{"compound": "Al7GaN8", "space_group": "P3m1, No. 156", "method": "PBE", "average volume per atom [Å³ per atom]": 10.8}